TiTaMo2O6 [R3], lattice fixed to that of TiVMo2O6 by GGA-PBEsol (remark: doubtful: it relaxed to a cell whose proportions differ from the given one's by over 8%; without LO-TO splitting) => top optical phonon 680 cm-1
SrCa2S3 [P-3m1] by HSE12 => calculated band gap 3.73 eV